{"formula": "Mn2CoNi", "sg": "Cmmm, #65", "xc": "DFT (LDA)", "electronic density of states near the Fermi level (within about 0.2 eV) [states/eV per atom]": 1.676, "average electron speed at the Fermi level [10⁵ m/s]": 2.269, "spin polarization near the Fermi level [%]": 5.60, "max. atomic spin moment ms [μ_B]": 0.480}
{"formula": "Ti4Mn3Pd", "sg": "P4/mmm, #123", "case": "+0.8% uniaxial strain along [110]", "xc": "DFT-r2SCAN", "remark": "doubtful", "mean transverse strain ε_trans [%]": -0.187}